Simulation summary

amorphous InZnO_x (In/Zn = 1/5), O atom (bonded to 4 Zn; 3.23 Å from the defect) at interstitial H (charge -1; as H on metal; nearest metals Zn at 1.6 Å, Zn at 1.7 Å, Zn at 2.7 Å, Zn at 2.7 Å and Zn at 2.8 Å) / HSE06 on r2SCAN geometries (remark: such values missed their lab check; a learned potential made the glass; usually not the lowest form at this charge; the sign means little, as η is near 1) / nuclear quadrupole coupling constant C_Q of ¹⁷O: 2.23 MHz